[derived from AMSET without the carriers' screening of phonons (r2SCAN's bands fitted to HSE06's, with spin-orbit coupling), and from the phonons' Boltzmann equation (r2SCAN+rVV10)] CuCdAuSiTe4 [#82]: maximum p-type thermoelectric figure of merit at 600 K (κL scaled from 300 K) = 1.86
[HSE06+D3] CuPt-ordered Ga2AsP [R3m]: calculated minimum direct band gap = 2.02 eV, density ρ = 4.89 g/cm3, E_hull (compound itself excluded from the hull) = 12 meV/atom; vs experimental value: GaP0.5As0.5 (alloy, F-43m): smallest direct gap = 2.04 eV (polycrystal, 1e+17 carriers per cm³, 300 K, electroreflectance)
[HSE06] wurtzite cadmium selenide: calculated minimum direct band gap = 1.58 eV, calculated energy gap including spin-orbit interaction = 1.45 eV; vs experimental value: band gap = 1.7 eV (bulk), band gap = 1.74 eV (α, 298 K)
[PBEsol] ZnTi5N6 [#12]: cell volume per atom = 9.4 Å3/atom